With GGA-PBE, we obtain for Ta3AlC2 MAX phase (+1.2% biaxial strain in the (10-10) plane) an average DOS within approximately ±0.4 eV of the Fermi level of 0.209 states/eV per atom, a strain-induced change in total energy of 5.310 meV per atom and an avg. in-plane stress (+ = tension) of 5.323 GPa.
With GGA-PBEsol, we obtain for tetragonal Pb2BiNbO6 (lead bismuth niobium oxide) (space group P4/mmm) (on the lattice of Ba2BiNbO6) an average DOS within approximately ±0.2 eV of the Fermi level of 0.192 states/eV per atom.